First-principles data

crystal & system & theory & remark & result \\
\hline
HfSiO$_{4}$/Si(001) & O atom (bonded to 2 Si at 1.67 to 1.68 Å with an angle of 139°; 1.7 Å from the defect's centre; at the interface) at a Si dangling bond (backed by two Si and one O) (charge 0; spin moment 1 μB; 0.7 Å into the Si from the interface) in a stack & HSE06 ΔSCF & atoms' shifts narrowly missed their lab check; one small model of the interface; the mean of any spin-split line & ΔE$_{B}$(O 1s) relative to the same atom in the defect-free system -0.08 eV \\
hydroxylated SnO$_{2}$(110) surface of rutile carrying 4.7 terminal plus 4.7 bridging OH per nm² & O atom (in C2H3O2; bonded to C; accepting an H bond from O) of the adsorbed product of the step OH* + AcOH → OAc* + H2O, θ = 0.78 nm⁻² & HSE06 ΔSCF on r²SCAN+rVV10 geometries & not checked against measurements; the product may have lower forms & chemical shift ΔE$_{b}$ of the oxygen 1s binding energy relative to oxygen bonded to carbon in AcOH vapour -1.16 eV \\